First-principles data

According to HSE, a (100)-oriented tetragonal HfRuPdGa surface (space group I4̄m2, tetragonal) (slab thickness = 4.2 Å) has a theoretical band gap of 0.00 eV. According to GGA-PBEsol, orthorhombic RuPdGeSi (space group Pmn2₁, orthorhombic) has an E_form of -0.54 eV per atom.